{"formula": "antiperovskite Cr3GaN", "xc": "isotropic Eliashberg theory in PBEsol", "superconducting Tc within the isotropic approximation to Eliashberg theory [K]": 3.3}